| compound | functional | remark | activation barrier from the adsorbed reactant [eV] |
|---|---|---|---|
| elementary step CCHCH2CC* + * → CCHCHCC* + H* on Ru(0001) | RPBE//rev-vdW-DF2 | - | 0.94 |
| elementary step Mo(C2H5)F4* + * → Mo(C2H4)F4* + H* on Mo(110) | optB88-vdW//rev-vdW-DF2 | the same calculation in rev-vdW-DF2 missed its lab check | 0.59 |
| decomposition step of surface-bound cyclic C(CHCH)CHCHCHCH to cyclic C(CHC)CHCHCHCH plus adsorbed H on Rh(111) | optB88-vdW//rev-vdW-DF2 | the same calculation in rev-vdW-DF2 missed its lab check | 0.62 |
| cleavage of hydrogen from surface-bound SiH2OH, with SiHOH and H both staying adsorbed, on tetragonal MoSi2(112) terminated by silicon | RPBE//rev-vdW-DF2 | the barrier may be too low, as DFT didn't follow the whole path | 0.61 |
| SiHCl2(ads) → SiCl2(ads) + H(ads) on Si-terminated TaSi2(10-12) | optB88-vdW//rev-vdW-DF2 | the same calculation in rev-vdW-DF2 missed its lab check | 0.22 |
| SiCl2I(a) → SiClI(a) + Cl(a) on the Si-terminated (111) face of TiSi2, Strukturbericht C54 | RPBE//rev-vdW-DF2 | - | 0.21 |
| the reaction HCOO* → CO2* + H* on Ir(111) | RPBE//rev-vdW-DF2 | - | 1.23 |